reconstructed clean C54-TiSi2(001) after adsorption of 11.5 Br per nm², A = 1.57 nm² per surface cell / r²SCAN+rVV10 (remark: a rebuilt layer, which a real surface needn't reach; from a provisional projection) / mean ICOHP for Br-Ti pairs where the added Br binds to 2 Ti -2.52 eV / mean ICOBI per Br–Ti bond, added Br with 2 Ti neighbors 0.49